Calculated properties

compound; case; theory; remark; Gibbs energy rise at 25 °C (between the two points that set ωB97M-V's barrier) [kJ/mol]
cleavage of the Zr–O bond by HF in water for the Zr(OH)3-OZr(OH)3 cluster model of ZrO2; 2 additional explicit H₂O, etchant at 1 mol L⁻¹, path starting with binding of the new group at the metal center; B3LYP-D4/C-PCM; "this method missed its lab check; the metal has fewer neighbors than in many solids, so may react far more easily than its film; the metal may hold too few waters; ωB97M-V's barriers on metals are below measured ones; forms with a further bridge, which can be much lower, were left out"; 61.6
the aqueous oxidation of the Si-Sn bond of SiF3-SnH3 (a cluster model of SiGeSn) by H2O2; 3 further explicit waters, etchant at 1 mol/L, multistep oxidation; B3LYP-D4/C-PCM; "this method missed its lab check; a lower path may exist"; 61.7
aqueous cleavage of the Zn-O bond of Zn(OH)(H2O)2-OGa(OH)2(H2O) (a cluster model of an oxide of In, Ga, Zn or Sn, such as IGZO or ITO) by HF with H3O⁺; 3 additional explicit water molecules, 1 M preassociated etchant, incoming ligand binds to the metal first; B3LYP-D4/C-PCM; "this method missed its lab check; the metal has fewer neighbors than in many solids, so may react far more easily than its film; the metal may hold too few waters; ωB97M-V's barriers on metals are below measured ones; forms with a further bridge, which can be much lower, were left out"; 31.2
the aqueous cleavage of the Ta-O bond of TaO(OH)2-OTaO(OH)2 (a cluster model of Ta2O5) by water; 6 further explicit waters, in pure water, hydrolysis; B3LYP-D4/C-PCM; "this method missed its lab check; the metal has fewer neighbors than in many solids, so may react far more easily than its film; the metal may hold too few waters; ωB97M-V's barriers on metals are below measured ones; forms with a further bridge, which can be much lower, were left out"; 65.1